Calculated properties

crystal & space group & system & theory & remark & result & observed \\
\hline
Pt$_5$Au$_3$ & No. 139 & - & PW91 & - & density of states N(E) averaged over approximately E$_F$ ± 0.4 eV 0.924 states/eV per atom & - \\
In$_3$PAsSb & No. 156 & - & PBE & doubtful & C$_{44}$ 21.30 GPa; Voigt-Reuss-Hill Poisson ratio ν$_{VRH}$ 0.319; empirical-model Hv 2.844 GPa; polycrystalline longitudinal sound velocity 3.712 km/s; shear sound speed (polycrystalline) 1.913 km/s; θ$_D$ from elastic constants 203.5 K & - \\
MoSSe & Cm & sheet, 1 layer & PBE+D3(BJ) & doubtful & E$_{vac}$ − E$_{VBM}$ 5.38 eV & - \\
CaCu5-type LaCo$_5$ & - & - & r²SCAN & - & magnetic moment 1.23 μB/atom & saturation moment per atom = 1.21 μB \\
Al$_5$PAs$_4$ & No. 82 & (100) face, 13.4 Å film & PBEsol & - & conduction band minimum below the vacuum level 4.49 eV & - \\
NaNO$_2$ & No. 44 & (010) face, 5.4 Å film & MS2 & doubtful: it includes the strain energy of another functional's geometry & E$_{surf}$ 0.37 J m-2 & - \\
ScZnInO4 & R3m & neutral O vacancy (next to 1 Sc and 3 Zn), 28-atom cell & PBEsol & - & theoretical widest DOS gap near the Fermi level E$_F$ 0.998 eV; theoretical ε(lowest unoccupied) − ε(highest occupied) 0.998 eV & - \\
2H-WTe$_2$ & - & - & GLLB-SC & - & theoretical E$_g$ (direct) 1.315 eV & - \\
delafossite CuInO2 & R-3m & Pb substituting for Cu, 1 in 7 & vdW-DF2 & doubtful: it includes the strain energy of another functional's geometry & substitution energy E$_{sub}$ 0.52 eV & - \\
rutile-type ZnF$_2$ & - & (110) face, 6.7 Å film & PBEsol & - & E$_{surf}$ 0.42 J m-2 & - \\
HfCoNiSi$_2$ & No. 119 & arsenic on the silicon site, 1 in 10 & optB86b-vdW & doubtful: it includes the strain energy of another functional's geometry & substitution energy E$_{sub}$ 0.69 eV & - \\
NbSiC$_2$ & No. 186 & phosphorus on the carbon site (next to 3 Nb and 1 Si), 1 in 16 & LDA & - & density of states N(E) averaged over approximately E$_F$ ± 0.4 eV 0.401 states/eV per atom & - \\
O'3-NaNiO$_2$ & No. 12 & (100) face, 7.5 Å film & LDA & - & density of states N(E) averaged over approximately E$_F$ ± 0.2 eV 0.314 states/eV per atom; spin polarization P close to the Fermi level -33.78 %; largest local spin magnetic moment μ$_{spin}$ 0.708 μ_B & - \\
Al$_6$As$_5$P & No. 8 & (010) face, 18.1 Å film & HSE06@PBE & - & E$_{vac}$ − E$_{VBM}$ 5.78 eV & - \\
Pt$_2$Pd$_4$Si$_3$ & No. 38 & gold on the palladium site (site 1 of 3), 1 in 16 & PBEsol & - & density of states N(E) averaged over approximately E$_F$ ± 0.4 eV 0.168 states/eV per atom & - \\
TiNbC$_2$ & No. 166 & (10$\bar{1}$0) face, 5.4 Å film & LDA & - & work function 3.99 eV & - \\